Within r2SCAN+rVV10, Mg10MnBi6Te2 (Pm, monoclinic) is found to have a total magnetic moment per atom of 0.00 μB per atom.